Simulation summary

Calculations on Sc2CN [#166] with DFT-LDA yield an E_f of -1.42 eV atom⁻¹.

Calculations on Li2PbZrSe4 [Pmm2] with PET-OMat-S (machine-learned potential) yield an E_f of -1.06 eV atom⁻¹.

Calculations on V2PbGe [Pmmm] with GGA-PBE (remark: doubtful: it includes the strain energy of another functional's geometry) yield an E_f of 0.39 eV atom⁻¹.

With rev-vdW-DF2, we obtain for Ge2SbAsTe5 [P3m1] an E_f of -0.08 eV atom⁻¹.

Calculations on TaNbC2 [#187] with PET-OMAD-S (machine-learned potential) yield an E_f of -0.44 eV atom⁻¹.

With GGA-PBEsol, we obtain for Zr2AlBiTe2 [#115] an E_f of -0.69 eV atom⁻¹.

Calculations on fluorite-type CoSi2 with DFT-LDA yield an E_f of -0.62 eV atom⁻¹. Experimentally, it has a formation enthalpy of -24.6 kcal/mol (298 K).

With r²SCAN, we obtain for W3NbSe2Te6 [#6] (remark: doubtful: it includes the strain energy of another functional's geometry) an E_f of -0.28 eV atom⁻¹.